Within r²SCAN, In4GaP4As (#119) (remark: doubtful: it includes the strain energy of another functional's geometry) is found to have a formation energy per atom of -0.38 eV/atom. the cesium indium vanadium chloride CsInVCl6 (#149) was studied in MACE-MPA-0 (machine-learned potential) (remark: not the ground state), where its formation energy per atom equals -1.50 eV/atom.